Calculated properties

* CoFe in Pm-3m: PET-OMat-S (machine-learned potential) ΔEf -0.1 eV/atom
* zircon-type ScVO4: HSE06 ΔEf -3.1 eV/atom